Computed values

tetragonal molybdenum disilicide by Boltzmann transport at a constant relaxation time (r2SCAN's bands fitted to HSE06's, with spin-orbit coupling) => complexity factor (p-type, 10²⁰ carriers/cm³, 600 K) 1.7